Simulation summary

perovskite polymorph of BaSnO3, (001) film at -3% biaxial strain, space group I4/mcm, pseudocubic axes a ≤ b, single domain at 0 K and fixed strain; r2SCAN+rVV10 with PBEsol's Born charges and ε∞ (remark: not checked against measurements); out-of-plane dielectric constant between fields of ±1 MV/cm: 21.7; out-of-plane polarization change ΔP⊥ under an applied field of 1 MV/cm: 1.83 μC cm⁻²; electrostatic energy density stored at 1 MV/cm along the film normal: 0.91 J/cm³
Ba-alloyed RP Sr2TiO4 (1 Sr → Ba per 4 f.u.), stress-free, space group P4mm, the ideal Ruddlesden-Popper cell's axes a ≤ b, single domain at 0 K and fixed strain; DFT (PBEsol) (remark: the same calculation in r2SCAN+rVV10 missed its lab check; the cell is polar, so this may be a frozen ferroelectric's response); b-axis relative permittivity between −1 and +1 MV/cm: 96.2; field-induced polarization along b at 1 MV/cm: 8.43 μC cm⁻²; charged energy density for a b-axis field of 1 MV/cm: 3.88 J/cm³
perovskite polymorph of LaAlO3, (001) film at -2% biaxial strain, space group I4/mcm, pseudocubic axes a ≤ b, single domain at 0 K and fixed strain; r2SCAN+rVV10 with PBEsol's Born charges and ε∞ (remark: not checked against measurements); out-of-plane dielectric constant between fields of ±1 MV/cm: 28.5; out-of-plane polarization change ΔP⊥ under an applied field of 1 MV/cm: 2.43 μC cm⁻²; electrostatic energy density stored at 1 MV/cm along the film normal: 1.21 J/cm³
perovskite-phase SrTiO3 with Ba occupying 4 of the Sr sites in 8 formula units, one quasi-random cell, (001) film at -2% biaxial strain, space group P42mc, pseudocubic axes a ≤ b, single domain at 0 K and fixed strain; r2SCAN+rVV10 with PBEsol's Born charges and ε∞ (remark: this method missed its lab check; for one orientation of the dopants; the cell is polar, so this may be a frozen ferroelectric's response; omits the quantum motion that keeps real SrTiO3 non-polar); out-of-plane dielectric constant between fields of ±1 MV/cm: 28.5; field-induced polarization perpendicular to the film at 1 MV/cm, for the stiffer field polarity: 2.34 μC cm⁻²; energy density ∫E dP on charging to 1 MV/cm in the stiffer of the two out-of-plane directions: 1.14 J/cm³